DFT results

Compound; Method; Remark; Result
amorphous La2O3-Al2O3-ZrO2 (molar ratio 50:38.7:11.3); r2SCAN+rVV10; a learned potential made the glass; "phonon heat capacity Cv(500 K) in the harmonic approximation 0.491 J/(g K); phonon heat capacity Cv(600 K) in the harmonic approximation 0.508 J/(g K)"
amorphous Zr63Hf37 oxide; r2SCAN+rVV10; a learned potential made the glass; "phonon heat capacity Cv(500 K) in the harmonic approximation 0.430 J/(g K); phonon heat capacity Cv(600 K) in the harmonic approximation 0.445 J/(g K)"
amorphous Se61S31Ge8; r2SCAN+rVV10; a learned potential made the glass; "phonon heat capacity Cv(500 K) in the harmonic approximation 0.379 J/(g K); phonon heat capacity Cv(600 K) in the harmonic approximation 0.382 J/(g K)"
amorphous Te63Sb23As7Ge7; r2SCAN+rVV10; a learned potential made the glass; "phonon heat capacity Cv(500 K) in the harmonic approximation 0.208 J/(g K); phonon heat capacity Cv(600 K) in the harmonic approximation 0.209 J/(g K)"
amorphous Sb39Ge17Te44; r2SCAN+rVV10; a learned potential made the glass; "phonon heat capacity Cv(100 K) in the harmonic approximation 0.176 J/(g K); phonon heat capacity Cv(150 K) in the harmonic approximation 0.196 J/(g K); phonon heat capacity Cv(200 K) in the harmonic approximation 0.204 J/(g K); phonon heat capacity Cv(250 K) in the harmonic approximation 0.208 J/(g K); phonon heat capacity Cv(300 K) in the harmonic approximation 0.210 J/(g K); phonon heat capacity Cv(400 K) in the harmonic approximation 0.212 J/(g K)"
amorphous S39Sb38Ge23; r2SCAN+rVV10; a learned potential made the glass; "phonon heat capacity Cv(100 K) in the harmonic approximation 0.215 J/(g K); phonon heat capacity Cv(150 K) in the harmonic approximation 0.262 J/(g K); phonon heat capacity Cv(200 K) in the harmonic approximation 0.287 J/(g K); phonon heat capacity Cv(250 K) in the harmonic approximation 0.301 J/(g K); phonon heat capacity Cv(300 K) in the harmonic approximation 0.309 J/(g K); phonon heat capacity Cv(400 K) in the harmonic approximation 0.318 J/(g K)"
amorphous SnO2-In2O3-SiO2-HfO2 (molar ratio 43.8:18.3:27.2:10.7); r2SCAN+rVV10; a learned potential made the glass; "phonon heat capacity Cv(500 K) in the harmonic approximation 0.469 J/(g K); phonon heat capacity Cv(600 K) in the harmonic approximation 0.487 J/(g K)"
amorphous Al2O3-MgO (molar ratio 34.2:65.8); r2SCAN+rVV10; a learned potential made the glass; "phonon heat capacity Cv(100 K) in the harmonic approximation 0.257 J/(g K); phonon heat capacity Cv(150 K) in the harmonic approximation 0.447 J/(g K); phonon heat capacity Cv(200 K) in the harmonic approximation 0.610 J/(g K); phonon heat capacity Cv(250 K) in the harmonic approximation 0.739 J/(g K); phonon heat capacity Cv(300 K) in the harmonic approximation 0.838 J/(g K); phonon heat capacity Cv(400 K) in the harmonic approximation 0.971 J/(g K)"
amorphous W57Si31Nb12; DFT (r2SCAN); a learned potential made the glass; "phonon heat capacity Cv(500 K) in the harmonic approximation 0.193 J/(g K); phonon heat capacity Cv(600 K) in the harmonic approximation 0.195 J/(g K)"
amorphous Te38Se37Sb25; r2SCAN+rVV10; a learned potential made the glass; "phonon heat capacity Cv(500 K) in the harmonic approximation 0.228 J/(g K); phonon heat capacity Cv(600 K) in the harmonic approximation 0.229 J/(g K)"
amorphous Co75P13Fe12; DFT (r2SCAN); "a learned potential made the glass; some cells are partly ordered"; "phonon heat capacity Cv(100 K) in the harmonic approximation 0.237 J/(g K); phonon heat capacity Cv(150 K) in the harmonic approximation 0.325 J/(g K); phonon heat capacity Cv(200 K) in the harmonic approximation 0.372 J/(g K); phonon heat capacity Cv(250 K) in the harmonic approximation 0.398 J/(g K); phonon heat capacity Cv(300 K) in the harmonic approximation 0.414 J/(g K); phonon heat capacity Cv(400 K) in the harmonic approximation 0.430 J/(g K)"
amorphous Sb53Te22S18Se7; r2SCAN+rVV10; a learned potential made the glass; "phonon heat capacity Cv(500 K) in the harmonic approximation 0.237 J/(g K); phonon heat capacity Cv(600 K) in the harmonic approximation 0.238 J/(g K)"
amorphous Al0.5Ba0.24Si0.18La0.08O1.03N0.29; r2SCAN+rVV10; a learned potential made the glass; "phonon heat capacity Cv(500 K) in the harmonic approximation 0.595 J/(g K); phonon heat capacity Cv(600 K) in the harmonic approximation 0.622 J/(g K)"
amorphous Se81Sb13In6; r2SCAN+rVV10; a learned potential made the glass; "phonon heat capacity Cv(100 K) in the harmonic approximation 0.215 J/(g K); phonon heat capacity Cv(150 K) in the harmonic approximation 0.249 J/(g K); phonon heat capacity Cv(200 K) in the harmonic approximation 0.264 J/(g K); phonon heat capacity Cv(250 K) in the harmonic approximation 0.272 J/(g K); phonon heat capacity Cv(300 K) in the harmonic approximation 0.276 J/(g K); phonon heat capacity Cv(400 K) in the harmonic approximation 0.281 J/(g K)"
amorphous Ge44As26Se20Te10; r2SCAN+rVV10; a learned potential made the glass; "phonon heat capacity Cv(500 K) in the harmonic approximation 0.306 J/(g K); phonon heat capacity Cv(600 K) in the harmonic approximation 0.308 J/(g K)"
amorphous In2O3-SnO2-ZnO (41.8 mol% In2O3 and 14.2 mol% ZnO, balance SnO2); r2SCAN+rVV10; a learned potential made the glass; "phonon heat capacity Cv(500 K) in the harmonic approximation 0.431 J/(g K); phonon heat capacity Cv(600 K) in the harmonic approximation 0.443 J/(g K)"
amorphous Fe76B13Zr11; DFT (r2SCAN); a learned potential made the glass; "phonon heat capacity Cv(500 K) in the harmonic approximation 0.439 J/(g K); phonon heat capacity Cv(600 K) in the harmonic approximation 0.445 J/(g K)"
amorphous Ge43As17Se40; r2SCAN+rVV10; a learned potential made the glass; "phonon heat capacity Cv(500 K) in the harmonic approximation 0.324 J/(g K); phonon heat capacity Cv(600 K) in the harmonic approximation 0.325 J/(g K)"
amorphous Al0.5Si0.5O0.97N0.52; r2SCAN+rVV10; a learned potential made the glass; "phonon heat capacity Cv(500 K) in the harmonic approximation 0.986 J/(g K); phonon heat capacity Cv(600 K) in the harmonic approximation 1.05 J/(g K)"
amorphous SiO2-Y2O3 (molar ratio 75.8:24.2); r2SCAN+rVV10; a learned potential made the glass; "phonon heat capacity Cv(100 K) in the harmonic approximation 0.226 J/(g K); phonon heat capacity Cv(150 K) in the harmonic approximation 0.345 J/(g K); phonon heat capacity Cv(200 K) in the harmonic approximation 0.439 J/(g K); phonon heat capacity Cv(250 K) in the harmonic approximation 0.514 J/(g K); phonon heat capacity Cv(300 K) in the harmonic approximation 0.574 J/(g K); phonon heat capacity Cv(400 K) in the harmonic approximation 0.662 J/(g K)"
amorphous Sn53Si27Ga20 oxide; r2SCAN+rVV10; a learned potential made the glass; "phonon heat capacity Cv(500 K) in the harmonic approximation 0.540 J/(g K); phonon heat capacity Cv(600 K) in the harmonic approximation 0.564 J/(g K)"
amorphous In2O3/Ga2O3-doped ZnO (18.2 mol% In2O3 and 3 mol% Ga2O3); r2SCAN+rVV10; a learned potential made the glass; "phonon heat capacity Cv(100 K) in the harmonic approximation 0.208 J/(g K); phonon heat capacity Cv(150 K) in the harmonic approximation 0.295 J/(g K); phonon heat capacity Cv(200 K) in the harmonic approximation 0.360 J/(g K); phonon heat capacity Cv(250 K) in the harmonic approximation 0.406 J/(g K); phonon heat capacity Cv(300 K) in the harmonic approximation 0.439 J/(g K); phonon heat capacity Cv(400 K) in the harmonic approximation 0.479 J/(g K)"
amorphous Si0.82Al0.1Ba0.08O0.43N0.96; r2SCAN+rVV10; a learned potential made the glass; "phonon heat capacity Cv(100 K) in the harmonic approximation 0.178 J/(g K); phonon heat capacity Cv(150 K) in the harmonic approximation 0.307 J/(g K); phonon heat capacity Cv(200 K) in the harmonic approximation 0.424 J/(g K); phonon heat capacity Cv(250 K) in the harmonic approximation 0.525 J/(g K); phonon heat capacity Cv(300 K) in the harmonic approximation 0.611 J/(g K); phonon heat capacity Cv(400 K) in the harmonic approximation 0.738 J/(g K)"
amorphous HfO2-Al2O3-SiO2 (molar ratio 54.1:17.6:28.2); r2SCAN+rVV10; a learned potential made the glass; "phonon heat capacity Cv(100 K) in the harmonic approximation 0.142 J/(g K); phonon heat capacity Cv(150 K) in the harmonic approximation 0.222 J/(g K); phonon heat capacity Cv(200 K) in the harmonic approximation 0.288 J/(g K); phonon heat capacity Cv(250 K) in the harmonic approximation 0.341 J/(g K); phonon heat capacity Cv(300 K) in the harmonic approximation 0.383 J/(g K); phonon heat capacity Cv(400 K) in the harmonic approximation 0.440 J/(g K)"
amorphous Ta64Si36 oxide; r2SCAN+rVV10; a learned potential made the glass; "phonon heat capacity Cv(100 K) in the harmonic approximation 0.146 J/(g K); phonon heat capacity Cv(150 K) in the harmonic approximation 0.216 J/(g K); phonon heat capacity Cv(200 K) in the harmonic approximation 0.271 J/(g K); phonon heat capacity Cv(250 K) in the harmonic approximation 0.315 J/(g K); phonon heat capacity Cv(300 K) in the harmonic approximation 0.349 J/(g K); phonon heat capacity Cv(400 K) in the harmonic approximation 0.398 J/(g K)"
amorphous Zr0.67Sc0.21Hf0.12O0.78N0.75; r2SCAN+rVV10; a learned potential made the glass; "phonon heat capacity Cv(100 K) in the harmonic approximation 0.160 J/(g K); phonon heat capacity Cv(150 K) in the harmonic approximation 0.252 J/(g K); phonon heat capacity Cv(200 K) in the harmonic approximation 0.324 J/(g K); phonon heat capacity Cv(250 K) in the harmonic approximation 0.377 J/(g K); phonon heat capacity Cv(300 K) in the harmonic approximation 0.415 J/(g K); phonon heat capacity Cv(400 K) in the harmonic approximation 0.463 J/(g K)"
amorphous Si0.51H0.49 (density 1.760 g/cm³); r2SCAN+rVV10; a learned potential made the glass; "phonon heat capacity Cv(500 K) in the harmonic approximation 1.23 J/(g K); phonon heat capacity Cv(600 K) in the harmonic approximation 1.30 J/(g K)"
amorphous Fe37Ni36B12Si10Cr5; DFT (r2SCAN); "a learned potential made the glass; some cells are partly ordered"; "phonon heat capacity Cv(100 K) in the harmonic approximation 0.243 J/(g K); phonon heat capacity Cv(150 K) in the harmonic approximation 0.339 J/(g K); phonon heat capacity Cv(200 K) in the harmonic approximation 0.395 J/(g K); phonon heat capacity Cv(250 K) in the harmonic approximation 0.429 J/(g K); phonon heat capacity Cv(300 K) in the harmonic approximation 0.451 J/(g K); phonon heat capacity Cv(400 K) in the harmonic approximation 0.476 J/(g K)"
amorphous HfO2-TiO2-Ta2O5 (molar ratio 64.5:26.2:9.3); r2SCAN+rVV10; a learned potential made the glass; "phonon heat capacity Cv(500 K) in the harmonic approximation 0.377 J/(g K); phonon heat capacity Cv(600 K) in the harmonic approximation 0.390 J/(g K)"
amorphous Te45Ge28Se21Sn6; r2SCAN+rVV10; a learned potential made the glass; "phonon heat capacity Cv(500 K) in the harmonic approximation 0.243 J/(g K); phonon heat capacity Cv(600 K) in the harmonic approximation 0.244 J/(g K)"
amorphous Se53Ge31Te16; r2SCAN+rVV10; a learned potential made the glass; "phonon heat capacity Cv(100 K) in the harmonic approximation 0.204 J/(g K); phonon heat capacity Cv(150 K) in the harmonic approximation 0.243 J/(g K); phonon heat capacity Cv(200 K) in the harmonic approximation 0.262 J/(g K); phonon heat capacity Cv(250 K) in the harmonic approximation 0.273 J/(g K); phonon heat capacity Cv(300 K) in the harmonic approximation 0.279 J/(g K); phonon heat capacity Cv(400 K) in the harmonic approximation 0.285 J/(g K)"
amorphous Sb25Ge11Se64; r2SCAN+rVV10; a learned potential made the glass; "phonon heat capacity Cv(100 K) in the harmonic approximation 0.205 J/(g K); phonon heat capacity Cv(150 K) in the harmonic approximation 0.239 J/(g K); phonon heat capacity Cv(200 K) in the harmonic approximation 0.255 J/(g K); phonon heat capacity Cv(250 K) in the harmonic approximation 0.263 J/(g K); phonon heat capacity Cv(300 K) in the harmonic approximation 0.268 J/(g K); phonon heat capacity Cv(400 K) in the harmonic approximation 0.273 J/(g K)"